Computed values

(110) vanadium(III) nitride surface [I4_1md], 4.7-Å-thick slab by hybrid DFT (HSE06) -> ionization energy 3.55 eV
Ga3AlPSb3, (11-20)-cut slab, thickness ≈ 8 Å, indices referred to the ordered cell by BEEF-vdW -> ionization energy 5.09 eV
(100) Sr2Cu2ZnO2Se2 surface [I4/mmm], 4.0-Å-thick slab by hybrid DFT (HSE06) -> ionization energy 3.65 eV
Ra2PdO3 [Immm], (001) surface, 13.5 Å film by r2SCAN+D3(BJ)-ATM -> ionization energy 2.06 eV
CaCu2GeSe4 [I-42m], (100) surface, 15.2 Å film by DFT (LDA) -> ionization energy 5.09 eV
(110) Mg2HfO4 surface [C2/m], 12.6-Å-thick slab by rMGGAC -> ionization energy 5.87 eV
SiBiTe3 [R-3], 2D form, thickness of 3 layers by MS1 -> ionization energy 5.09 eV
HBiSe2O6, neutral V_Se (site 1 of 2) in a sheet, calculated in a cell of 30 atoms by optB86b-vdW (remark: doubtful) -> ionization energy 5.83 eV
(110) dilithium metasilicate surface [Cmc2_1], 4.7-Å-thick slab by DFT (r2SCAN) -> ionization energy 5.90 eV
(101) Rb2TeBr4I2 surface [I4/m], 12.7-Å-thick slab by hybrid DFT (HSE06) -> ionization energy 6.35 eV
MgCdHgS3 [Imm2], (010) surface, 4.1 Å film by DFT (r2SCAN) -> ionization energy 6.11 eV
B4CO4, (110)-cut slab, ≈12-Å-thick layer with the outermost O substituted by S, indices in the ordered crystal's lattice basis by BLYP -> ionization energy 5.86 eV